First-principles data

1. Y_Mo+V_Se defect complex in free-standing 2H-MoSe2 single layer: rev-vdW-DF2 (remark: not checked against measurements) binding energy (positive if they attract) (between neutral defects) 0.69 eV
2. adjacent substitutional niobium (on the tungsten site) and fluorine (on the sulfur site) in free-standing monolayer 2H-WS2: DFT-HSE06 (remark: not checked against measurements) binding energy (positive if they attract) (between neutral defects) 1.94 eV